Simulation summary

MoAl₆Sr₄O₁₆ (I4̄m2) / DFT (r2SCAN) / modulus of elasticity in shear 43.6 GPa / Young modulus 113 GPa / lateral contraction ratio ν 0.30 / volumetric mass density 3.38 g/cm3 / modulus of hydrostatic compression 93.9 GPa / elastic anisotropy (universal index) 0.73
NpCrK₂Se₄ (P2/m) / r²SCAN+rVV10 / volume 27 Å3/atom
Cu₃Ag₅HP₄O₁₆ (C2/c) / DFT (r2SCAN) / saturation magnetization 0.034 T
NbPd3Pt4 (I4/mmm) / DFT (r2SCAN) / λ_dip (reflectance) 470 nm / reflectance at the dip 59 %
La2Pt2Al (C2/c) / DFT (r2SCAN) / elastic modulus c11 142 GPa / elastic modulus c12 75.9 GPa / elastic modulus c13 72.0 GPa / elastic modulus c22 132 GPa / elastic modulus c23 80.0 GPa / elastic modulus c33 137 GPa
B2 AuSc / DFT (r2SCAN) / theoretical energy band gap 0.0 eV [measured: band gap = 0 eV (CsCl type, a metal, no gap)]
NiMo₉Si₆ (I4̄2m) / DFT (r2SCAN) / CIE 1976 lightness 80 / CIELAB a* (+ red, − green) 2 / b* value 5 / CIELAB chroma C* 5
PuCdKCl₆ (P3̄1c) / hybrid DFT (HSE06) / theoretical energy band gap 3.7 eV
SnNiBa (P2₁/c) / DFT (r2SCAN) / unscreened free-carrier plasma energy ħω_p 1.63 eV / lowest unscreened intraband plasma energy over electric-field directions 1.47 eV / lowest-energy plasmon 10.69 eV / opaque-surface solar absorptance α_sol 50 % / visible light transmission (VLT) through a 10 nm film 36 % / spectral width of the hyperbolic regime 0.00 eV
Pd2InSb (P-6m2) / DFT (r2SCAN) / modulus of elasticity in shear 30.3 GPa / Young modulus 83.6 GPa / lateral contraction ratio ν 0.38 / volumetric mass density 9.23 g/cm3 / modulus of hydrostatic compression 115 GPa / elastic anisotropy (universal index) 2.6
CoZrAs₂ (P4/nmm) / DFT (r2SCAN) / logarithmic volume derivative of the magnetic moment 0.84 / modulus of hydrostatic compression 137 GPa
ZrH₂Cl₆ (C2/c) / r²SCAN+rVV10 / energy separation ΔE to the next valence band 0.04 eV
Ga₂Au₂MgBa (P3̄m1) / DFT (r2SCAN) / main component V_zz of the EFG tensor at Ba -7.88 ×10²¹ V/m² / (V_xx − V_yy)/V_zz at the Ba site 0.00 / magnitude of the Ba quadrupole coupling constant 45.0 MHz / highest ν_NQR(Ba) 22.5 MHz / main component V_zz of the EFG tensor at Mg 0.86 ×10²¹ V/m² / (V_xx − V_yy)/V_zz at the Mg site 0.00
Pt₄Ti (P4/mmm) / DFT (r2SCAN) (remark: metallic, and in good metals electrons carry most of the heat) / ratio of bulk modulus to shear modulus 2.48 / longitudinal acoustic velocity 4.65 km/s / transverse wave speed c_T 2.38 km/s / Debye sound velocity v_D 2.67 km/s / T_Debye 321 K / κ_L,min 0.86 W m-1 K-1
CuPd₃S (P2₁) / DFT (r2SCAN) / interband ε_2 at 3 eV 9.5 / interband ε_2 at 5 eV 6.5
MgGdKS₃ (P2₁/m) / r²SCAN+rVV10 / E above hull 110 meV atom⁻¹ / cohesion energy 4.61 eV/atom / volumetric mass density 3.25 g/cm3